{"formula": "ruthenium metal (Ru)", "sg": "P6_3/mmc", "case": "cleavage along a (0001) plane doped with Al at Ru sites, 15.79 Al per nm² or 1 per primitive cell of the plane, neutral cell, cut between atomic planes 2.13 Å apart", "xc": "r²SCAN+rVV10 on r²SCAN geometries", "remark": "not checked against measurements", "change in the work of rigid separation from the pure host value, per aluminum atom [eV]": -0.35, "ideal cleavage strength (rigid separation, estimated at the opening where the r2SCAN stress peaks) [GPa]": 39.8, "relative change in maximum cleavage stress with respect to the pristine crystal, estimated at the separation where the r²SCAN traction peaks [%]": -3.1}